## hydroxylated (0001) surface of α-Al₂O₃ with a bridging OH density of 15.3 nm⁻², surface O atom (bonded to 2 Al, and to Al of the adsorbate; level with the adsorbate-free surface's top heavy atom; one of 2 alike) beside the adsorbed product of the step (O)2AlCl* + H2O → (O)2Al(OH)* + HCl (earlier: AlCl3 monomer binds at O-H and loses Cl as HCl, then the grafted group loses Cl as HCl to another O-H), areal coverage of 0.73 per square nanometer
r2SCAN+rVV10 results
remark: the product may have lower forms
min. O-Al bond distance: 1.79 Å
largest bond length d(O–Al): 1.88 Å
substrate–adsorbate bond distance d(O–Al): 1.73 Å